Crystal  Symmetry  Theory  Volume [Å³/atom]
VSiO2  R-3m  SevenNet-l3i5 (machine-learned potential)  10
Hf$_{2}$MoCu  Fm$\bar{3}$m  PBEsol  17
Sr$_{2}$RuGa  R3m  PBEsol  32
LaAg$_{5}$  P6/mmm  r2SCAN  21